{"formula": "Fe3MnV4", "sg": "#123", "xc": "r²SCAN", "ħω_p (intraband, unscreened) [eV]": 4.12, "minimum Drude plasma frequency over polarization directions [eV]": 3.10, "energy of the lowest-lying plasmon [eV]": 15.75, "total solar absorptance of an opaque surface [%]": 43, "luminous transmittance of a 10 nm thick film [%]": 25, "spectral extent of optical hyperbolicity [eV]": 0.00}
{"formula": "AgPt4Ca2Si3", "sg": "#115", "xc": "r²SCAN", "average QTAIM atomic volume of Ca [Å³]": 13.0, "average QTAIM atomic volume of Pt [Å³]": 24.7, "average QTAIM atomic volume of Ag [Å³]": 17.6, "average QTAIM atomic volume of Si [Å³]": 13.0}
{"formula": "RhIn2Na3O6", "sg": "#12", "xc": "r²SCAN", "me* (DOS) [m_0]": 0.40, "conduction band effective density of states Nc at 300 K [cm^-3]": 6.3e+18, "splitting between the lowest and second-lowest conduction bands [eV]": 0.78, "hole eff. mass [m_0]": 5.8, "valence-band density-of-states effective mass [m_0]": 13, "Nv at 300 K [cm^-3]": 1.1e+21}
{"formula": "Co5W", "sg": "#189", "xc": "r²SCAN", "site-projected magnetic moment of W [Bohr magnetons]": -0.37}
{"formula": "Nd2MoC2", "sg": "P42/mnm", "xc": "r²SCAN", "density of states at the Fermi energy [per eV per atom]": 0.42}
{"formula": "CaBa5", "sg": "#65", "xc": "r²SCAN", "spontaneous magnetization [T]": 0.025, "spin polarisation at the Fermi level [%]": -22}
{"formula": "ZrHfAs2Se2", "sg": "#44", "xc": "r²SCAN", "R(450 nm) [%]": 42, "R(550 nm) [%]": 43, "R(633 nm) [%]": 44, "R(650 nm) [%]": 44}
{"formula": "AmK3Si2O7", "sg": "#63", "xc": "r²SCAN", "absolute value of the spin moment μS at the Am site (SOC included) [Bohr magnetons]": 5.26, "total spin magnetic moment with spin-orbit coupling [μB per formula unit]": 5.85}
{"formula": "Tl8TeI3Cl3", "sg": "#166", "xc": "r2SCAN+rVV10", "atomic volume [Å^3/atom]": 38}
{"formula": "YLi2AsO", "sg": "#123", "xc": "r²SCAN", "atomic volume [Å^3/atom]": 15}
{"formula": "Na3Sr3Bi2P", "sg": "P-62m", "xc": "r2SCAN shifted to the HSE06 gap with spin–orbit coupling", "calculated excess of the optical onset over the energy gap [eV]": 0.28, "optical absorption edge at 10 μm⁻¹ (direct transitions only) [eV]": 1.82, "direct absorption coefficient at 589 nm [per μm]": 18, "photovoltaic efficiency limit of a 0.5 μm film from direct optical transitions [%]": 23.9}
{"formula": "Zn3Pt2Ba", "sg": "#12", "xc": "r²SCAN", "C_abs/V of a small sphere in water (400–700 nm) [μm²/μm³]": 21, "C_abs/V of a small sphere in water (700–1350 nm) [μm²/μm³]": 4.5}